DFT results

hexagonal SnOsMn in P6$_3$/mmc, hexagonal was studied in PBEsol, where its heat of formation equals 0.40 eV per atom.

Within PBE, tetragonal TiZr$_2$HfO$_8$ in I-4, tetragonal is found to have a heat of formation of -3.35 eV per atom.

tetragonal MgPd$_2$Ti in P4/mmm, tetragonal was studied in r2SCAN (remark: doubtful: it includes the strain energy of another functional's geometry), where its heat of formation equals -0.64 eV per atom.

In3AsSb2 in I-4m2 was studied in SCAN, where its heat of formation equals -0.21 eV per atom.

Measurements on HfSi (Pnma) find a formation enthalpy of -34 kcal/mol (298 K, listed as formation energy). HfSi in Pm-3m was studied in PBEsol, where its heat of formation equals -0.32 eV per atom.

Within PET-OMat-S (machine-learned potential), hexagonal TiNbTaN$_3$ in P-62m, hexagonal is found to have a heat of formation of -1.29 eV per atom.

Er2Mn2Ga3 in Pnma was studied in PBE, where its heat of formation equals -0.32 eV per atom.

tetragonal SiGa in I-4m2, tetragonal was studied in MS2 (remark: doubtful: it includes the strain energy of another functional's geometry), where its heat of formation equals 0.38 eV per atom.